Computed values

formula & symmetry & case & theory & work function [eV] \\
\hline
trigonal Ti$_{6}$O(11$\bar{2}$4) & P$\bar{3}$1c, trigonal & - & r²SCAN & 3.5 \\
TiNiSb & F-43m & (110) surface & r2SCAN+rVV10 & 4.4 \\
Pd2InAs & P21/c & (010) surface & r²SCAN & 4.5 \\
orthorhombic NbSi(110) & Pnma, orthorhombic & - & r²SCAN & 4.1 \\